Computed values

With r2SCAN, we obtain for PbZnTe2 (I-42d) a unit cell dimension a of 6.965 Å, a c of 12.08 Å, a crystal density of 5.980 g/cm3 and a mean nearest-neighbour distance of 2.783 Å.